Simulation summary

The (10-10) surface of TiCu2 in P6/mmm (14.5 Å film) was studied in mTASK, where its work function Φ equals 4.45 eV.
Within r2SCAN meta-GGA, a (10-10)-oriented RuCoNi2 surface in #166 (5.1 Å film) is found to have a density of states within about 0.2 eV of the Fermi energy of 1.257 states/eV per atom, a near-EF spin polarization of -36.43 % and a largest single-site spin moment (m_max) of 2.086 μ_B.